[r2SCAN] V_O filled by one H in amorphous Sn-Zn-O, Sn:Zn = 1:1, charge: -1, H–Zn bonds: 1.59 Å and 1.71 Å, nearest O to H: 2.45 Å (remark: a learned potential made the glass; this method's wavenumbers just missed their lab check): highest harmonic wavenumber of H = 1709 cm^-1, Q_B(H) = -0.40 e